Simulation summary

tetragonal Mn4Ni4P7 in I4/mmm, tetragonal was studied in GGA-PBE, where its maximum site-projected spin moment equals 2.320 μ_B.
La4CuCoO8 in Cmmm was studied in r²SCAN, where its maximum site-projected spin moment equals 2.530 μ_B.